Formula; Symmetry; Case; Functional; Result; observed
tetragonal rutile SnO2(100) surface; -; 9.5 Å film; RPBE; valence band maximum below the vacuum level 7.70 eV; SnO2 (P42/mnm): ionisation energy 8.6 eV
Ta2O5(010) surface; Pmmn, no. 59; 13.0 Å film; PBEsol; electron affinity (EA) 4.73 eV; Ta2O5 (phase not stated): electron affinity 3.3 eV